Calculated properties

NdTaSbO (space group No. 129) by HSE06 → net magnetic moment μ 0.7 μB per atom